First-principles data

formula	symmetry	functional	formation enthalpy [eV/atom]
CsNaPdH<sub>2</sub>	R3m	DFT-PBEsol	-0.15